First-principles data

crystal, space group, theory, remark, energy relative to the composition-weighted average of Mo3ReS4Te4 and Ta3ReS4Te4 in their Pm forms [meV atom⁻¹]
Ta2MoReS4Te4, Pm, r2SCAN+rVV10, doubtful: it includes the strain energy of another functional's geometry, -25.63